Simulation summary

Compound  System  Functional  Remark  Result
a-InGaZnO4 (cooling rate 270 K/ps)  O atom (bonded to 2 In, 1 Ga and 1 Zn; 2.82 Å from the defect) at interstitial H (charge -1; as H on metal; nearest metals Zn at 1.6 Å, In at 2.1 Å, Ga at 2.3 Å, Ga at 2.9 Å and Ga at 3.0 Å)  r2SCAN  such values missed their lab check; a learned potential made the glass; usually not the lowest form at this charge  quadrupole coupling C_Q of ¹⁷O 2.55 MHz; field-gradient asymmetry η 0.84
hydroxylated (101) surface of α-cristobalite SiO2, 4.9 OH nm⁻², all single silanols  reaction O-SiPh(OMe)2* + H2O + H2O → O-SiPh(OH)(OMe)* + MeOH + H2O (co-reactant's ligand exchange; following O-H* + SiPh(OMe)3 → O-SiPh(OMe)2* + MeOH; the grafted Si is bonded to one O of the surface), A = 1.63 nm² per surface cell  r2SCAN+rVV10  -  zero-point correction to the activation barrier (from the adsorbed state) 0.01 eV; zero-point correction to the transition-state energy (relative to the separated reactants) 0.22 eV; zero-point correction to the co-adsorption energy of both molecules before reaction 0.21 eV; zero-point correction to the reaction energy (from the separated reactants to the separated products) 0.05 eV